## bare monoclinic-phase HfO2 (-111) substrate, Cl atom (bonded to Hf of the surface) of the adsorbed product of the step HfCl3* → HfCl2* + Cl* (earlier: HfCl4 dissociates at its bond to Cl), adsorbed at a surface density of 0.76 × 10¹⁴ per cm²
r2SCAN ΔSCF on r2SCAN+rVV10 geometries results
remark: its lab check passed, but had no case like this; the product may have lower forms
Cl 2p3/2 XPS binding energy referred to the vacuum level of the surface before adsorption and calibrated to a single measured peak: 202.73 eV

## OH-terminated α-cristobalite SiO2(101) bearing 4.9 single Si–OH groups per square nanometer, Cl atom (in Cl2OV; bonded to V; one of 2 alike) of the adsorbed product of the step O-H* + VOCl3 → O-VOCl2* + HCl, adsorbed at a surface density of 0.61 × 10¹⁴ per cm²
HSE06 ΔSCF on r2SCAN+rVV10 geometries results
remark: its lab check passed, but had no case like this; the product may have lower forms
Cl 2p3/2 XPS binding energy referred to the vacuum level of the surface before adsorption and calibrated to a single measured peak: 205.63 eV